Task: estimate the DFT-r2SCAN result for KTl2TaO4 (space group Cm) (-1% biaxial strain in the (001) plane).
Answer: strain energy per atom 0.741 meV atom⁻¹ and mean biaxial stress (tension positive) -0.568 GPa